DFT results

| compound | system | functional | remark | out-of-plane 2D polarization (positive upward) [pC/m] | electrostatic potential jump across the slab, top minus bottom vacuum [V] |
|---|---|---|---|---|---|
| CuInP<sub>2</sub>S<sub>6</sub> (monolayer, structure type CuInP<sub>2</sub>S<sub>6</sub>) | relaxed from a polar start, dipole pointing up | HSE06 on r2SCAN+rVV10 geometries | not checked against measurements; another form is lower than the polar one | 4.380 | 0.495 |
| Ga<sub>2</sub>S<sub>3</sub> monolayer in the α-In<sub>2</sub>Se<sub>3</sub> structural family | at -2% biaxial strain, relaxed from a polar start, fourfold metal below and sixfold above | HSE06 on r2SCAN+rVV10 geometries | not checked against measurements | -15.24 | -1.721 |
| In<sub>2</sub>S<sub>3</sub> monolayer in the α-In<sub>2</sub>Se<sub>3</sub> structural family | at +4% biaxial strain, relaxed from a polar start, fourfold metal below and sixfold above | HSE06 on r2SCAN+rVV10 geometries | not checked against measurements | -14.16 | -1.600 |